At the DFT (PBEsol) level, hexagonal dichromium nitride shows a D_calc of 6.989 g cm⁻³, a mean nearest-neighbour distance of 1.901 Å, a lattice parameter a of 4.721 Å, a lattice parameter c of 4.358 Å and a ⟨d_NN⟩ (Cr site, 3-fold coordination) of 1.912 Å. Experimentally, it has a density of 6.51 g/cm³ (X-ray density) and a = 4.752, c = 4.429 Å.